{"formula": "SrSi₇P₁₀", "sg": "#1", "xc": "r²SCAN", "elastic constant C11 [GPa]": 138, "elastic constant C12 [GPa]": 30.0, "elastic constant C13 [GPa]": 21.8, "elastic constant C22 [GPa]": 108, "elastic constant C23 [GPa]": 35.1, "elastic constant C33 [GPa]": 111}
{"formula": "La₂Pd₃AuSi₄", "sg": "#115", "xc": "r²SCAN", "calculated VBM–CBM gap [eV]": 0.0}
{"formula": "Ti₆InSi", "sg": "#187", "xc": "r²SCAN", "N(EF) [per eV per atom]": 0.64}
{"formula": "Bi2Sn2Te2S3", "sg": "P-3m1", "xc": "r2SCAN+rVV10", "formation energy from the elements [eV per atom]": -0.4}
{"formula": "YGa₆Al₅", "sg": "#65", "xc": "r²SCAN", "ε″ (interband, 3 eV)": 12, "ε″ (interband, 5 eV)": 2.8}
{"formula": "La₆ZnGe", "sg": "#139", "xc": "r²SCAN", "La 5d orbital occupancy per atom": 2.4, "EF-referenced center of mass of the occupied La 5d partial DOS [eV]": -1.21, "La 4f orbital occupancy per atom": 0.1, "EF-referenced center of mass of the occupied La 4f partial DOS [eV]": -0.87, "Zn 3d orbital occupancy per atom": 9.9, "EF-referenced center of mass of the occupied Zn 3d partial DOS [eV]": -7.34}
{"formula": "Ba₃PdP₄", "sg": "#71", "xc": "r2SCAN+rVV10", "bare plasma frequency ωpl [eV]": 1.31, "rms electron group velocity at EF [×10⁵ m/s]": 2.79, "ρλ [×10⁻¹⁶ Ω m²]": 85.9, "smallest principal plasma frequency [eV]": 0.55, "maximum plasma frequency [eV]": 1.92, "ρ × λ (best axis) [×10⁻¹⁶ Ω m²]": 44.3}
{"formula": "Ta₂CAs", "sg": "#194", "xc": "r²SCAN", "ε″ (interband, 0.5 eV)": 13, "ε″ (interband, 0.75 eV)": 20, "ε″ (interband, 1 eV)": 30, "ε″ (interband, 1.25 eV)": 36, "ε″ (interband, 1.5 eV)": 27, "ε″ (interband, 2 eV)": 22}